Computed values

- amorphous InGaZnO4 of low density (5.53 g/cm³), O atom (bonded to 2 In and 1 Ga at 1.86 to 2.15 Å), defect-free, quenched sample 3: r²SCAN with semicore states (remark: such values missed their lab check; a learned potential made the glass; the sign means little, as η is near 1) C_Q(¹⁷O) 5.06 MHz